DFT results

formula & symmetry & system & functional & result \\
\hline
magnesium manganese gallium nitride (Mg2MnGaN4) & Pmn2_1, orthorhombic & - & PBEsol & shear modulus (VRH average) 60.47 GPa; Young's modulus E in the Hill approximation 159.9 GPa; largest on-site spin moment 1.546 μB; polycrystalline Poisson's ratio ν (Hill average) 0.323; polycrystalline longitudinal sound velocity 7.519 km/s; shear sound speed (polycrystalline) 3.848 km/s \\
Fe2Co2Ni intermetallic & I4mm, tetragonal & (110)-oriented surface, 6.9 Å slab & BEEF-vdW & work function 4.63 eV \\